According to HISS, plutonium(III) oxysulfide (P-3m1, #164) has a magnetic moment of 2.00 Bohr magnetons per atom.
According to BEEF-vdW, the LaNbMnGe2 (100) surface (I-4m2, #119) (film thickness 4.0 Å) has a magnetic moment of 0.17 Bohr magnetons per atom.